First-principles data

compound; space group; case; method; mean outward shift of the defect site's first shell of neighbours [Å]; largest shift of a host atom [Å]
Cd4S3Se; R3m; neutral Se vacancy (site 1 of 2), 48-atom cell; r2SCAN; -0.508; 0.535
Al4N3P; Cmc21; V_N^0 (site 1 of 2), 48 atoms/cell; HSE06; 0.031; 0.253